r2SCAN run on bct indium, at 3 GPa (remark: doubtful) finished: density of states within about 0.2 eV of the Fermi energy = 0.412 states/eV per atom, mean Fermi velocity ⟨vF⟩ = 16.05 10⁵ m/s
TPSS run on Ga2NP in P-3m1, on the lattice of Al2NP finished: density of states within about 0.2 eV of the Fermi energy = 0.286 states/eV per atom, mean Fermi velocity ⟨vF⟩ = 10.30 10⁵ m/s
PW91 run on TaAs (tantalum arsenide) in P6_3mc finished: density of states within about 0.2 eV of the Fermi energy = 0.752 states/eV per atom, mean Fermi velocity ⟨vF⟩ = 2.396 10⁵ m/s
PBEsol run on intermetallic TiTaMo4 in Amm2, +2.4% uniaxial strain along [001] finished: density of states within about 0.2 eV of the Fermi energy = 0.660 states/eV per atom